| formula | symmetry | method | result |
|---|---|---|---|
| CoCu | P3̄m1, no. 164 | r2SCAN meta-GGA | average DOS within approximately ±0.4 eV of the Fermi level 0.718 states/eV per atom; DOS spin polarization near EF -59.97 %; C11 208.7 GPa; C12 200.0 GPa; C13 75.97 GPa; C33 355.6 GPa |
| Fe₃ZnCd₂ | P4/mmm, no. 123 | HSE06 hybrid DFT | calculated band gap 0.0 eV |